## bare Cu(111), ordered monolayer of the phosphonic acid C12H11O3P (R-PO(OH)2 → RPO3H* + ½ H2, R = biphenyl-4-yl), 5.21 molecules per nm², 2 per cell
rev-vdW-DF2 results
remark: not checked against measurements
reaction energy per molecule (from the uncoated surface and the gas, negative if favourable): -1.23 eV
reaction energy per area (from the uncoated surface and the gas, negative if favourable): -6.4 eV/nm²
work function of the uncoated surface: 5.07 eV